Simulation summary

crystal & space group & case & method & distance from the Ar atom to its nearest neighbour, Al (charge 0) [Å] \\
\hline
luzonite Ga$_{0.75}$Al$_{0.25}$As & P$\bar{4}$3m, #215 & Ar$_{\mathrm{i}}$, an ordered alloy & HSE06 hybrid DFT & 2.55 \\